- amorphous In-Ga oxide (In:Ga = 1:2), Ga atom (neighbours O at 1.84, 1.85, 1.88, 1.95 and 2.07 Å; nearest metal Ga at 2.84 Å), defect-free, quenched sample 4: DFT-r2SCAN (remark: not checked against measurements; a learned potential made the glass) initial-state Ga 1s binding-energy shift (relative to its element's mean in the defect-free film) -0.18 eV
- amorphous In-Ga-Zn oxide (In:Ga:Zn = 1:3:2), O atom (neighbours Ga at 1.86 Å (which has 3 O), In at 2.08 Å (4 O), In at 2.15 Å (5 O); 2.6 Å from the defect) at an O vacancy holding one H (charge 0; as H on metal; the missing O was bonded to 1 In and 2 Ga; nearest metals Ga at 1.7 Å, In at 2.2 Å, Ga at 2.8 Å, Ga at 2.8 Å and Ga at 3.3 Å): DFT-r2SCAN (remark: a learned potential made the glass; this form is never the stable one in HSE06) net s spin on the atom (in its PAW sphere) 0.006 electrons, net p spin on the atom (in its PAW sphere) 0.064 electrons